Calculated properties

C11H10CuN4O5 (P-1)
functional: r2SCAN+rVV10 shifted to the HSE06 gap
refractive index n (λ → ∞): 1.77
electronic dielectric constant: 3.14
refractive index n (λ = 589 nm): 1.81
double refraction at long wavelengths: 0.443
589 nm birefringence: 0.483
Abbe number (νd): 27

gammaII-lithium iron silicate
functional: r2SCAN+U shifted to the HSE06 gap
refractive index n (λ → ∞): 1.70
electronic dielectric constant: 2.88
refractive index n (λ = 589 nm): 1.72
double refraction at long wavelengths: 0.007
589 nm birefringence: 0.008
Abbe number (νd): 44

GaGeSe (R-3m)
functional: r2SCAN+rVV10 shifted to the HSE06 gap
refractive index n (λ → ∞): 3.02
electronic dielectric constant: 9.14
refractive index n (λ = 589 nm): 3.32
double refraction at long wavelengths: 0.078
589 nm birefringence: 0.020
direct-transition absorption onset at α = 1 × 10⁴ cm⁻¹: 1.15 eV

FrAuPo2 (P4/mbm)
functional: r2SCAN+rVV10 shifted to the HSE06 gap
refractive index n (λ → ∞): 3.26
electronic dielectric constant: 10.6
refractive index n (λ = 589 nm): 3.79
double refraction at long wavelengths: 1.278
589 nm birefringence: 2.480
direct-transition absorption onset at α = 1 × 10⁴ cm⁻¹: 1.40 eV

SrBi2F8 (C2/m)
functional: r2SCAN shifted to the HSE06 gap + SOC
refractive index n (λ → ∞): 1.77
electronic dielectric constant: 3.13
refractive index n (λ = 589 nm): 1.80
double refraction at long wavelengths: 0.036
589 nm birefringence: 0.034
Abbe number (νd): 34

Pb2OsF8 (P-1)
functional: r2SCAN+rVV10 shifted to the HSE06 gap
refractive index n (λ → ∞): 1.80
electronic dielectric constant: 3.24
refractive index n (λ = 589 nm): 1.84
double refraction at long wavelengths: 0.033
589 nm birefringence: 0.041
direct-transition absorption onset at α = 1 × 10⁴ cm⁻¹: 2.43 eV

RaCaMgP2 (Cmc21)
functional: r2SCAN+rVV10 shifted to the HSE06 gap
refractive index n (λ → ∞): 2.74
electronic dielectric constant: 7.51
refractive index n (λ = 589 nm): 3.20
double refraction at long wavelengths: 0.068
589 nm birefringence: 0.121
direct-transition absorption onset at α = 1 × 10⁴ cm⁻¹: 2.03 eV

RbLi2InCl6 (R-3)
functional: r2SCAN+rVV10 shifted to the HSE06 gap
refractive index n (λ → ∞): 1.64
electronic dielectric constant: 2.70
refractive index n (λ = 589 nm): 1.66
double refraction at long wavelengths: 0.010
589 nm birefringence: 0.012
Abbe number (νd): 42

SnGeO4 (I41md)
functional: r2SCAN shifted to the HSE06 gap
refractive index n (λ → ∞): 1.94
electronic dielectric constant: 3.77
refractive index n (λ = 589 nm): 1.98
double refraction at long wavelengths: 0.077
589 nm birefringence: 0.072
Abbe number (νd): 36

C6H16MgO8 (P21/c)
functional: r2SCAN+rVV10 shifted to the HSE06 gap
refractive index n (λ → ∞): 1.53
electronic dielectric constant: 2.33
refractive index n (λ = 589 nm): 1.54
double refraction at long wavelengths: 0.030
589 nm birefringence: 0.032
Abbe number (νd): 68

Mg2SeS (P3m1)
functional: r2SCAN shifted to the HSE06 gap
refractive index n (λ → ∞): 2.03
electronic dielectric constant: 4.12
refractive index n (λ = 589 nm): 2.10
double refraction at long wavelengths: 0.019
589 nm birefringence: 0.022
Abbe number (νd): 21

Tl2Sr2NpO6 (C2/m)
functional: r2SCAN shifted to the HSE06 gap
refractive index n (λ → ∞): 2.05
electronic dielectric constant: 4.20
refractive index n (λ = 589 nm): 2.11
double refraction at long wavelengths: 0.068
589 nm birefringence: 0.077
Abbe number (νd): 22

Sr3InAs3 (Pnma)
functional: r2SCAN+rVV10 shifted to the HSE06 gap
refractive index n (λ → ∞): 2.99
electronic dielectric constant: 8.92
refractive index n (λ = 589 nm): 3.41
double refraction at long wavelengths: 0.042
589 nm birefringence: 0.216
direct-transition absorption onset at α = 1 × 10⁴ cm⁻¹: 1.23 eV

Na2MnIr2S6 (C2/m)
functional: r2SCAN shifted to the HSE06 gap
refractive index n (λ → ∞): 3.28
electronic dielectric constant: 10.7
refractive index n (λ = 589 nm): 3.47
double refraction at long wavelengths: 0.892
589 nm birefringence: 1.236
direct-transition absorption onset at α = 1 × 10⁴ cm⁻¹: 1.05 eV

LaMg3P3 (R-3)
functional: r2SCAN shifted to the HSE06 gap
refractive index n (λ → ∞): 2.83
electronic dielectric constant: 7.98
refractive index n (λ = 589 nm): 3.32
double refraction at long wavelengths: 0.113
589 nm birefringence: 0.297
direct-transition absorption onset at α = 1 × 10⁴ cm⁻¹: 2.31 eV

B2 thallium bromide
functional: r2SCAN shifted to the HSE06 gap + SOC
refractive index n (λ → ∞): 2.45
electronic dielectric constant: 6.01
refractive index n (λ = 589 nm): 2.69
direct-transition absorption onset at α = 1 × 10⁴ cm⁻¹: 2.27 eV
calculated optical absorption onset relative to Eg: 0.57 eV
direct-transition absorption onset at α = 10 × 10⁴ cm⁻¹: 3.28 eV
experiment: refractive index 2.338 (infrared), electronic permittivity 5.4 (square of refractive index)